Simulation summary

Task: estimate the HSE06 ΔSCF on r2SCAN geometries result for S on O's site next to a vacancy of O in monoclinic HfO2 (space group P21/c) (charge -2, on the O site with 3 Hf at 2.04 to 2.14 Å, atom: Hf with 5 O at 2.08 to 2.24 Å and 1 S at 2.41 Å, 2.1 Å from the defect) (remark: such values missed their lab check, which had only other elements; the frozen core may make Hf's shifts 10 to 20% too large; less sure, as charge may have moved towards the hole).
Answer: ΔEB(Hf 4f) relative to the perfect crystal -2.19 eV

Task: estimate the PBEsol ΔSCF on HSE06 geometries result for a Hf atom (bonded to 6 O at 1.93 to 2.52 Å; 2.4 Å from the defect's centre; 1.4 Å into the orthorhombic Hf0.5Zr0.5O2 from the interface) at an O vacancy (charge +2; 0.4 Å into the orthorhombic Hf0.5Zr0.5O2 from the interface) in a stack of o-Hf0.5Zr0.5O2(100)/a-SiO2 heterostructure (remark: atoms' shifts narrowly missed their lab check; one small model of the interface; the alloy is an ordered stand-in; the frozen core made Hf's shifts 21% too large in test molecules; not converged with the cell's size).
Answer: ΔEB(Hf 4f) relative to the mean defect-free o-Hf0.5Zr0.5O2 line 0.17 eV and initial-state term of the Hf 4f binding-energy shift relative to the average line in the orthorhombic Hf0.5Zr0.5O2 without the defect 0.02 eV

Q: What does PBEsol ΔSCF on HSE06 geometries give for a Hf atom (bonded to 5 O at 1.90 to 2.17 Å; 3.1 Å from the defect's centre; 2.3 Å into the amorphous HfO2 from the interface) at an O vacancy with 2 La in place of 2 Hf beside it (charge 0; 1.6 Å into the amorphous HfO2 from the interface) in a stack of a-HfO2 on a-In2O3 (remark: atoms' shifts narrowly missed their lab check; one small model of the interface; includes a wider rearrangement of the stack; the frozen core made Hf's shifts 21% too large in test molecules)?
A: The Hf 4f core-level shift relative to the same atom in the defect-free structure is -0.26 eV, the initial-state component of the Hf 4f CLS vs. the same atom in the defect-free cell is -0.32 eV and the Hf 4f chemical shift due to final-state effects, relative to the same atom in the defect-free system is 0.06 eV.

Q: What does r2SCAN ΔSCF on HSE06 geometries give for a Hf atom (bonded to 7 O at 2.04 to 2.36 Å; 3.1 Å from the defect's centre; 3.0 Å into the amorphous HfO2 from the interface) at an O vacancy with added 2 H (charge 0; at the interface) in a stack of (001)Si/HfO2 structure (remark: atoms' shifts narrowly missed their lab check; one small model of the interface; the frozen core made Hf's shifts 21% too large in test molecules)?
A: The Hf 4f core-level shift relative to the same atom in the defect-free structure is -0.11 eV.

Task: estimate the HSE06 ΔSCF on r2SCAN geometries result for a pair made of a missing oxygen atom and substitutional hafnium on the zirconium site in m-ZrO2 (charge 0, on the O site with 4 Zr at 2.15 to 2.27 Å, atom: Hf with 6 O at 2.02 to 2.24 Å, part of the defect) (remark: such values missed their lab check, which had only other elements; the frozen core may make Hf's shifts 10 to 20% too large).
Answer: Hf 4f core-level shift with respect to Hf_Zr in the 0 charge state -0.38 eV

Q: What does HSE06 ΔSCF give for a Hf atom (bonded to 6 O at 2.00 to 2.18 Å; 2.3 Å from the defect's centre; 1.1 Å into the monoclinic HfO2 from the interface) at an O vacancy (charge +2; 0.6 Å into the amorphous SiO2 from the interface) in a stack of monoclinic HfO2(001) on amorphous SiO2 (remark: atoms' shifts narrowly missed their lab check; one small model of the interface; atoms move off their sites; the frozen core made Hf's shifts 21% too large in test molecules)?
A: The ΔBE of Hf 4f (reference: mean line inside monoclinic HfO2, defect absent) is 1.16 eV.

Q: What does r2SCAN ΔSCF give for a pair made of substitutional hafnium on the aluminum site and substitutional calcium on the aluminum site in sapphire (Al2O3) (charge -2, atom: Hf with 6 O at 2.03 to 2.20 Å and 1 Al at 2.57 Å, part of the defect) (remark: such values missed their lab check, which had only other elements; the frozen core may make Hf's shifts 10 to 20% too large)?
A: The Hf 4f core-level shift with respect to Hf_Al in the +1 charge state is -3.83 eV, the Hf 4f BE shift due to initial-state effects, relative to the Hf-on-Al defect at q = +1 is -3.40 eV and the final-state contribution to the Hf 4f core-level shift relative to Hf on the Al site in charge state +1 is -0.43 eV.

Q: What does HSE06 ΔSCF on r2SCAN geometries give for N on O's site next to Sr on Hf's site in HfZrO4 (space group Pc) (polar orthorhombic phase, Hf and Zr in alternate (001) planes, charge -1, on the O site with 2 Hf at 2.12 to 2.24 Å and 2 Zr at 2.15 to 2.26 Å, atom: Hf with 6 O at 2.00 to 2.25 Å and 1 N at 2.12 Å, 2.1 Å from the defect) (remark: such values missed their lab check, which had only other elements; the frozen core may make Hf's shifts 10 to 20% too large)?
A: The ΔEB(Hf 4f) relative to the perfect crystal is -0.49 eV.